First-principles data

Within PBEsol, ZrHfGe2O8 (Cm) is found to have a mixing enthalpy with respect to C2/m ZrGeO4 and C2/m HfGeO4 of 0.093 meV atom⁻¹.